First-principles data

compound	case	method	remark	energy of the transition state relative to the neutral dangling bond alone, H2 in the gas and an electron at the conduction edge of Si [eV]
•Si≡Si3 defect near the SiO2/Si(001) interface in model 3	0.8 Å into the Si from interface 2, total charge -1, reaction: Si-H + H in a bond of the channel → bare Si + H2	HSE06	one path at one site in one model; the bonds that change differ from those named; this method missed its lab check	1.03